First-principles data

Crystal; Symmetry; Functional; Remark; E_f [eV per atom]; measured
orthorhombic AgInSe2; Pmn21, no. 31; PET-OMat-S (machine-learned potential); -; -0.4; AgInSe2 (I-42d): formation enthalpy = -241.8 kJ/mol
tetragonal MgBi2; I4122, no. 98; DFT-PBEsol; -; -0.1; -
orthorhombic CsPO3; Immm, no. 71; DFT-PBEsol; -; -2.2; CsPO3 (phase not stated): formation enthalpy = -296.7 kcal/mol (298 K)
monoclinic Sr2CrNbO6; C2/m, no. 12; BEEF-vdW; "not the ground state; doubtful: it includes the strain energy of another functional's geometry"; -2.8; -
TiSiCSn; R3m; TM; -; 0.5; -
double perovskite Ba2ScNbO6; Fm-3m, no. 225; DFT-HSE06; -; -3.2; -
tetragonal LuCoSi; P4/nmm, no. 129; SevenNet-0 (machine-learned potential); -; -0.8; -
MoTa2W3; P2/m; AM05; doubtful: it includes the strain energy of another functional's geometry; -0.1; -
rhombohedral In3Al2N2Sb3; R3m, no. 160; DFT (LDA); doubtful: it includes the strain energy of another functional's geometry; 0.1; -
rhombohedral HgZn3Se2Te2; R3m, no. 160; SCAN+rVV10; doubtful: it includes the strain energy of another functional's geometry; -0.4; -
orthorhombic Y2PdAg; Amm2, no. 38; SOGGA; -; -0.6; -
rhombohedral Pt3O8; R-3, no. 148; vdW-DF2; -; -0.5; -
Mg2GeO4; Fddd; vdW-DF-cx; doubtful: it includes the strain energy of another functional's geometry; -2.3; -
monoclinic Sr2LuWO6; C2/m, no. 12; DFT-r2SCAN; -; -3.1; -
TaCoRh2; P4/mmm; DFT-r2SCAN; -; -0.4; -
rhombohedral ZnAlInTiO6; R3, no. 146; MACE-MPA-0 (machine-learned potential); -; -2.4; -
V4N3; I4/mmm; PET-OMat-S (machine-learned potential); -; -1.0; -
orthorhombic TiCrSn2O8; Immm, no. 71; MS-B86bl; doubtful: it includes the strain energy of another functional's geometry; -1.9; -
rhombohedral InFBrI; R3m, no. 160; r2SCAN+D3(BJ); -; -1.4; -
orthorhombic Sc2PtCuAl4; Amm2, no. 38; optB86b-vdW; doubtful: it includes the strain energy of another functional's geometry; -0.7; -
Ru3Ir; Pmm2; DFT-HSE06; doubtful: it includes the strain energy of another functional's geometry; 0.0; -
orthorhombic In2Ga3BAs6; Pmm2, no. 25; PET-OMat-S (machine-learned potential); -; -0.1; -
PtPdPb; C2/m; DFT-HSE06; -; -0.3; -
tetragonal TaIrCu2; I4/mmm, no. 139; DFT-PBEsol; -; -0.2; -